With PBE+D3(BJ), we obtain for LiGaS$_2$ (lithium gallium disulfide) (#160) a calculated widest gap near the Fermi level of 0.606 eV and a calculated gap between filled and empty levels of 0.606 eV. In experiments on LiGaS2 (Pna21), the band gap is 4.15 eV.